DFT results

CaScCu2Ga2 in P-3m1 was studied in PET-OMAD-S (machine-learned potential), where its incompressibility equals 68 GPa.
a (110)-oriented CuTa5 surface in C2/m, #12 (9.6 Å film) was studied in HSE12s, where its electron work function equals 3.80 eV.
The V_Ba (q = 0) defect in BaNi3Zn2 in P6/mmm, #191 (36-atom cell) was studied in r2SCAN+rVV10, where its density of states N(E) averaged over approximately EF ± 0.4 eV equals 0.536 states/eV per atom.
a (110)-oriented CaLa5 surface in P4/mmm, #123 (7.7 Å film) was studied in r2SCAN+SOC (remark: doubtful), where its density of states N(E) averaged over approximately EF ± 0.2 eV equals 1.399 states/eV per atom.
Within DFT (r2SCAN), LiIrGa2 in Fm-3m is found to have a density of states N(E) averaged over approximately EF ± 0.4 eV of 0.390 states/eV per atom.
Within vdW-DF, the Ca_K defect in CuF6K2Ni in I4/mmm, #139 (1 in 6) (remark: doubtful: it includes the strain energy of another functional's geometry) is found to have a substitutional energy of -2.98 eV.
Within hybrid DFT (HSE06), the V_Sc (q = 0) defect in F6LiScTl2 in Fm-3m, #225 (40-atom cell) is found to have a calculated widest DOS gap near the Fermi level EF of 2.403 eV, a calculated electronic gap between occupied and empty levels of 1.414 eV, a cell spin magnetic moment of 1 Bohr magnetons and a largest local magnetic moment (spin contribution) of 0.261 Bohr magnetons.
Within r2SCAN+rVV10, the V_Ni (q = 0) defect in CoFe4NiPd2 in P4/mmm, #123 (32-atom cell, from the pure elements) (remark: doubtful: it includes the strain energy of another functional's geometry) is found to have a ΔEf of 1.94 eV.
a (100)-oriented BaGe2Mg2 surface in I4/mmm, #139 (9.2 Å film) was studied in hybrid DFT (HSE06), where its calculated VBM–CBM gap equals 0.00 eV.
Within hybrid DFT (HSE06), a (110)-oriented AlGaNP surface in Pmc21, #26 (6.1 Å film) is found to have a surface energy σ of 0.69 J/m².
AgTi4Zn in P4/mmm, #123 was studied in SevenNet-l3i5 (machine-learned potential), where its incompressibility equals 113 GPa.
Within BEEF-vdW, a (100)-oriented Fe2Ni3Pt2 surface in C2/m, #12 (8.1 Å film) is found to have a total magnetic moment per atom of 1.24 μB/atom.
Within MEAM (force field), Fe4Pd5 in I4/mmm, #139 is found to have a min. optical phonon freq. at Γ (imag. as negative) of 93.61 cm-1.
Within DFT-LDA, the V_Cs (q = 0) defect in Bi2Ca2CsRb in P4mm, #99 (24-atom cell) (remark: doubtful) is found to have a cell spin magnetic moment of 0.459 Bohr magnetons and a largest local magnetic moment (spin contribution) of 0.093 Bohr magnetons.
Nb substituting for Te (6-fold site) in Te4O9 in R-3 (1 in 8) was studied in r2SCAN+rVV10, where its substitutional energy equals -4.88 eV.
The V_S (q = 0) defect (next to 4 Cd and 2 Mg) in Cd2Mg2S3Se in Cmmm, #65 (32-atom cell) was studied in r2SCAN+D3(BJ)-ATM, where its calculated widest DOS gap near the Fermi level EF equals 0.732 eV and its calculated electronic gap between occupied and empty levels equals 0.732 eV.
The Mo_Zr defect in CRu3Zr in Pm-3m, #221 (1 in 8) was studied in DFT (PBEsol), where its density of states N(E) averaged over approximately EF ± 0.4 eV equals 0.375 states/eV per atom.
a (11-20)-oriented CsO2Tl surface in R-3m, #166 (3.5 Å film) was studied in WC, where its EA equals 2.57 eV.
The As_Se defect (next to 1 Mo and 2 Nb) in Mo3NbS6Se2 in Pm, #6 (1 in 4) was studied in optB88-vdW (remark: doubtful: it includes the strain energy of another functional's geometry), where its substitutional energy equals 1.61 eV.
Co6Fe2Pt in C2/m, #12 was studied in DFT (PBEsol), where its formation energy equals -0.01 eV/atom.
Within DFT (r2SCAN), Pt4Ta3V in Fmm2, #42 is found to have a formation energy of -0.68 eV/atom.
Within hybrid DFT (HSE06), a (110)-oriented GaGe4Ni2Sc4 surface in C2/m, #12 (7.6 Å film) is found to have an electron work function of 3.31 eV.
Within DFT (PBEsol), the Vac_N (q = 0) defect (next to 5 Ti and 1 V) in CN2Ti2V in I4mm, #107 (30-atom cell, from the pure elements) is found to have a ΔEf of 2.38 eV.
The Al_Ge defect (next to 1 S) in Ge2STe in Pmc21, #26 (1 in 16) was studied in rVV10 (remark: doubtful), where its cell spin magnetic moment equals 0.091 Bohr magnetons and its largest local magnetic moment (spin contribution) equals 0.012 Bohr magnetons.
Within DFT (r2SCAN), the (11-20) surface of Sr2CuSi in R3m (10.4 Å film) is found to have a density of states N(E) averaged over approximately EF ± 0.2 eV of 0.628 states/eV per atom.
Within HISS, the (100) surface of LaNbPO in P4/nmm (10.0 Å film) is found to have a calculated VBM–CBM gap of 0.00 eV.
Within vdW-DF3-opt2, OSSi in I212121, #24 is found to have an arithmetic mean of the Voigt and Reuss shear moduli of 27.73 GPa, a polycrystalline Young's modulus (Hill) of 65.83 GPa, a ν (Hill average) of 0.187, a vL (polycrystal) of 5.561 km/s, a speed of sound (shear waves, polycrystal) of 3.450 km/s and a Debye temperature derived from elastic moduli of 431.4 K.
The Al_Zr (q = 0) defect in AlTi3Zr2 in P-62c, #190 (36-atom cell) was studied in SCAN+rVV10, where its density of states N(E) averaged over approximately EF ± 0.4 eV equals 1.120 states/eV per atom.
Within mBEEF, the Ru_Ir defect in Ir2ZnZr in Fm-3m, #225 (1 in 16) is found to have a density of states N(E) averaged over approximately EF ± 0.4 eV of 0.186 states/eV per atom.
Within DFT (r2SCAN), a (10-10)-oriented manganese monogermanide surface in P6/mmm, #191 (15.9 Å film) is found to have a mean NN distance of 2.501 angstrom, a film thickness (nucleus to nucleus) of 14.54 angstrom and a shortest interatomic distance of 2.453 angstrom.
The (100) surface of NbNiSi2 in P4/nmm (8.9 Å film) was studied in HISS (remark: doubtful: it includes the strain energy of another functional's geometry), where its surface energy σ equals 2.67 J/m².
Within DFT (r2SCAN), Cu4Zn3 in I4/mmm, #139 is found to have a lattice parameter a of 2.966 angstrom and a lattice parameter c of 19.68 angstrom.